According to DFT-r2SCAN, tetragonal LaCoNiP2 in I-4m2, tetragonal has a heat of formation of -1.04 eV per atom.
According to DFT-r2SCAN, tetragonal BaFeRhP2 in I-4m2, tetragonal has a heat of formation of -0.94 eV per atom.
According to DFT-r2SCAN, hexagonal TiIr3B4 in P6_3/m, hexagonal has a heat of formation of -0.50 eV per atom.
At the DFT-r2SCAN level, cubic Ca3TlN in Pm-3m, cubic shows a heat of formation of -0.76 eV per atom.
According to r2SCAN+rVV10, monoclinic Rb2MnU2S6 in C2/m, monoclinic has a heat of formation of -1.60 eV per atom.
At the DFT-r2SCAN level, orthorhombic UGe2 in Cmmm, orthorhombic shows a heat of formation of -0.40 eV per atom. Measurements on UGe2 (Cmmm) find a formation enthalpy of -20.9 kcal/mol (298 K).
At the r2SCAN+rVV10 level, hexagonal NbSeS in P-6m2, hexagonal shows a heat of formation of -1.11 eV per atom.
According to r2SCAN+rVV10, triclinic C20H36I2N4NiO2 in P-1, triclinic has a heat of formation of -0.17 eV per atom.